{"formula": "tetragonal Na₄PbS₄", "sg": "No. 114", "xc": "r2SCAN", "E_f [eV per atom]": -1.01}
{"formula": "tetragonal Sc₂Rh₄ZnIn", "sg": "No. 123", "xc": "r2SCAN", "absorptive part of the interband relative permittivity at 3 eV": 11, "absorptive part of the interband relative permittivity at 5 eV": 11}
{"formula": "triclinic NbSe₂Br₂", "sg": "No. 2", "xc": "r²SCAN+rVV10", "average Bader volume of Nb [Å3]": 13.2, "average Bader volume of Se [Å3]": 27.0, "average Bader volume of Br [Å3]": 31.5}
{"formula": "monoclinic FeTe₂", "sg": "No. 12", "xc": "r2SCAN", "(ρλ)_max (worst transport axis) [×10⁻¹⁶ Ω m²]": 81.8}